Calculated properties

Crystal  Symmetry  Functional  Remark  Result
Li2HgBr4  I-4  HISS  doubtful: it includes the strain energy of another functional's geometry  energy relative to the I-42m order 0.638 meV/atom
trigonal Nb2Ta3Mo4  P-3m1, trigonal  PBEsol  -  lowest optical phonon at the zone centre (negative if imaginary) 105.4 cm⁻¹